Computed values

SrPt₅ intermetallic [#191]; PBEsol; density of states within about 0.2 eV of the Fermi energy: 0.590 states/eV per atom